Computed values

When Co substituting for Nb in A15 Nb3Sn in Pm-3n (1 in 24) is calculated with DFT (PBEsol), the ΔE_sub is 0.27 eV.
When monoclinic PdPtTe₄ in #12 is calculated with r²SCAN+D3(BJ) (remark: doubtful: it includes the strain energy of another functional's geometry), the enthalpy of formation is -0.38 eV/atom.